First-principles data

At the r2SCAN+rVV10 level, triclinic C8H8O3 [No. 2] shows a distance to the next valence band of 0.02 eV.

At the r²SCAN level, GdCo3Ga2 [P6/mmm] shows a mean Bader charge (Gd) of 1.50 e, a mean Bader charge (Co) of -0.41 e and a mean Bader charge (Ga) of -0.14 e.

According to r²SCAN, ZnGa3ON3 [P1] has an elastic constant (C11) of 310 GPa, an elastic constant (C12) of 135 GPa, an elastic constant (C13) of 90.4 GPa, an elastic constant (C22) of 309 GPa, an elastic constant (C23) of 91.0 GPa and an elastic constant (C33) of 278 GPa.

At the r²SCAN level, monoclinic LaRhZn3 [No. 11] shows a plasma frequency of 3.86 eV, a rms Fermi velocity of 4.73 ×10⁵ m/s, a resistivity times mean free path of 16.6 ×10⁻¹⁶ Ω m², a lowest plasma frequency of 3.05 eV, a highest plasma frequency of 4.86 eV and a resistivity times mean free path along best axis of 11.2 ×10⁻¹⁶ Ω m².

According to r2SCAN+rVV10, monoclinic C8H8OS2 [No. 4] has a formation energy of -0.10 eV/atom.

At the r2SCAN+U level, cubic Ba2FeRhO6 [No. 225] shows a shear modulus of 88.8 GPa, a Young's modulus of 225 GPa, a Poisson ratio of 0.27, a density of 6.82 g/cm³, a hydrostatic bulk modulus of 162 GPa and a universal anisotropy index of 0.09.

At the r²SCAN level, LaIrGa4 [Cmcm] shows an interband ε2 (3 eV) of 13 and an interband ε2 (5 eV) of 8.2.

According to r2SCAN+rVV10, monoclinic RbAgOsBr6 [No. 5] has an electron density of states mass of 15 m_e, an effective density of conduction states at 300 K of 1.5e+21 per cm³, a distance to the next conduction band of its spin of 0.00 eV, a hole mass of 4.3 m_e, a hole density of states mass of 6.7 m_e and an effective density of valence states at 300 K of 4.3e+20 per cm³.

At the r²SCAN level, monoclinic AgAsOS [No. 4] shows a nearest neighbours (As–O) of 1.79 Å, a nearest neighbours (As–S) of 2.26 Å and a nearest neighbours (Ag–S) of 2.46 Å.

According to r2SCAN+SOC, Li3ReH8 [I-42m] has a valence spin splitting of 0.00 meV and a conduction spin splitting of 38 meV.

According to r²SCAN, orthorhombic BaSrPdF6 [No. 41] has a distance to the next valence band of 0.00 eV.

At the r²SCAN level, FeNi14Ge [Amm2] shows a site moments (Fe) of 2.96 μB.

At the r2SCAN+rVV10 level, LaYSe3 [Pnma] shows an energy above hull of 3 meV/atom, a cohesive energy of 5.62 eV/atom and a density of 5.89 g/cm³.

At the r2SCAN+U shifted to the HSE06 gap level, monoclinic La2ZnMnO6 shows a refractive index at long wavelengths of 2.30, an electronic permittivity of 5.28, a refractive index at 589 nm of 2.39, a birefringence at long wavelengths of 0.029, a birefringence at 589 nm of 0.033 and a Abbe number of 17.

According to r²SCAN, trigonal Mg3RhCu2 [No. 164] has a mean Bader charge (Mg) of 1.57 e, a mean Bader charge (Rh) of -2.16 e and a mean Bader charge (Cu) of -1.27 e.

According to r²SCAN, YScRuSi2 [I-4m2] has a resistivity times mean free path along worst axis of 21.9 ×10⁻¹⁶ Ω m².

According to r²SCAN, SrCa2Pd6PtB2 [R-3m] has a mean Bader basin volume (Sr) of 16.3 Å³, a mean Bader basin volume (Ca) of 14.2 Å³, a mean Bader basin volume (Pd) of 19.4 Å³, a mean Bader basin volume (Pt) of 26.3 Å³ and a mean Bader basin volume (B) of 7.5 Å³.

According to r2SCAN+rVV10, HgC3NH4Cl2 [P-1] has a gap slope with pressure of -152 meV/GPa, a calculated gap slope with log volume of 2.05 eV, a calculated least direct gap slope with log volume of 1.82 eV and a hydrostatic bulk modulus of 13.6 GPa.

According to HSE, tetragonal SmTbO2Br2 [No. 99] (remark: 4f levels left out) has a calculated least direct gap of 5.54 eV.

According to r²SCAN, orthorhombic SrAu5Ga2 [No. 71] has an interband ε2 (3 eV) of 6.2 and an interband ε2 (5 eV) of 5.4.

At the r²SCAN level, Ta4Cu3 [P6/mmm] shows a states at Fermi level with spin-orbit coupling of 0.65 per eV per atom and a cohesive energy with spin-orbit coupling of 5.94 eV/atom.

According to r²SCAN, tetragonal CuAu4Zn4 [No. 139] has an interband ε2 (0.5 eV) of 83, an interband ε2 (0.75 eV) of 41, an interband ε2 (1 eV) of 18, an interband ε2 (1.25 eV) of 10, an interband ε2 (1.5 eV) of 9.1 and an interband ε2 (2 eV) of 10.

According to r2SCAN+rVV10, RbLiAg2Br4 [I222] has a hole mass (along b) of 0.60 m_e, a hole mass (along a) of 0.61 m_e and a hole mass (along c) of 1.2 m_e.

According to r2SCAN+U, trigonal HfTaMoO6 [No. 163] has an electrons per atom (filled shells, O 2p) of 4.9 and a band centre from the valence band top (filled shells, O 2p) of -3.44 eV.